Calculated properties

compound, space group, case, method, unit-cell parameter a [Å], lattice constant c [Å], mass density [g/cm^3], average nearest-neighbor distance [Å], shortest N–neighbor distance in the first coordination shell [Å], maximum distance from N to its first-shell neighbors [Å], measured
NbN, P63mc, at 6 GPa, DFT-PBEsol, 3.115, 5.943, 7.112, 1.952, 1.952, 2.067, NbN (phase not stated) at ambient pressure: density = 8470 kg/m³